First-principles data

formula  space group  case  theory  remark  result
Ti$_2$ZrSr$_3$O$_9$  P4/mmm  -3% (001) biaxial strain  rigid-ion Morse (force field)  -  energy relative to the unstrained cell 27.52 meV/atom; mean in-plane stress, positive in tension -12.11 GPa
GaGe$_2$SbSe$_5$  P3m1  -  hybrid DFT (HSE06)  -  calculated smallest direct gap 0.593 eV
ZrSiO$_4$  F$\bar{4}$3m  in the GeSiO$_4$ lattice  DFT (r2SCAN)  -  calculated smallest direct gap 5.530 eV
ScLaSi$_2$O$_7$  C2  -3% (001) biaxial strain, out-of-plane dimension fixed  DFT-PBE  doubtful  energy relative to the unstrained cell 24.92 meV/atom
Sn$_3$S$_5$Se  P3m1  +0.75% (0001) biaxial strain  PBE0@PBE  -  calculated smallest direct gap 2.605 eV
Cd$_2$RhW  Fm$\bar{3}$m  -  MACE-MPA-0 (machine-learned potential)  doubtful: the cell is unstable against strain in DFT  elastic constant C11 133.0 GPa; elastic constant C12 138.3 GPa; elastic constant C44 107.6 GPa
KLaHf2O6  P4/mmm  -  PW91  doubtful  hole mass (harmonic mean over directions) 1.624 m_e
PtGe$_4$Se$_2$Te$_3$  Cm  -  DFT-PBEsol  -  volume 23 Å³ per atom